DFT results

We ran r2SCAN on HSE06 geometries on a Zr dopant on an Al site paired with a Sc dopant on an Al site (Zr<sub>Al</sub>–Sc<sub>Al</sub>) in aluminum nitride (charge -1, spin 1, about Cs symmetry, nucleus: Al with 4 N at 1.84 to 1.90 Å, 3.19 Å from the atom with the most spin, mean of 2 alike) and found that its quadrupole coupling constant C<sub>Q</sub>(²⁷Al) is -2.91 MHz and its Voronoi atomic spin population ρ is 0.006 electrons.